DFT results

thiophene adsorbed on W(110), with half a layer of O in threefold hollows (2×1) (coverage 0.88 per nm², intact) was studied in r2SCAN+rVV10, where its minimum S-W distance between adsorbate S and surface W equals 2.75 Å and its maximum change in S–C bond length upon adsorption equals 0.022 Å.